[hybrid DFT (HSE06)] F6LuRb2Tl (No. 4): calculated electronic band gap = 6.2 eV
[DFT (r2SCAN)] cubic potassium bromoplatinate: bulk modulus B_0 = 16 GPa [experiment: bulk modulus = 15.2 GPa]
[r²SCAN+D3] Ti3Ta2S6 (R-3m): volume per atom = 16 Å^3/atom
[DFT (r2SCAN)] CoO6SrTe (No. 149) (remark: the magnetic order is undecided): largest local moment = 0.77 μB, net magnetization = 0.10 T, energy of the lowest non-ferromagnetic order relative to the ferromagnetic state = 0.0 meV per magnetic atom
[r²SCAN+rVV10] Hg3I3P (No. 6): ΔH_f = -0.2 eV atom⁻¹
[DFT (r2SCAN)] BaHf2N5V (No. 71): ΔH_f = -1.4 eV atom⁻¹
[DFT (r2SCAN)] Be2Ga2Te5 (No. 5): density = 5.30 g/cm^3, E_hull (compound itself excluded from the hull) = 15 meV per atom, E_coh per atom = 3.16 eV atom⁻¹
[DFT (r2SCAN)] TaMoCo3Si (P63mc): density = 10.95 g/cm^3, E_coh per atom = 5.70 eV atom⁻¹, N(E_F) = 0.889 per eV per atom
[DFT (r2SCAN)] NaInSn (P3112), no spin: density = 5.03 g/cm^3, E_coh per atom = 2.46 eV atom⁻¹, N(E_F) = 0.082 per eV per atom
[DD-r²SCANH with spin-orbit coupling] IK2LaO6 (No. 163): calculated electronic band gap = 5.9 eV
[DFT-PBE] CaNaP (No. 216): ΔH_f = -0.8 eV atom⁻¹
[DFT (r2SCAN)] La2InSi2 (Pbam): density = 5.81 g/cm^3, E_hull (compound itself excluded from the hull) = -25 meV per atom, E_coh per atom = 4.69 eV atom⁻¹, N(E_F) = 0.36 per eV per atom